La2Th3Sn3B (#193); r2SCAN+rVV10; E_form: -0.70 eV per atom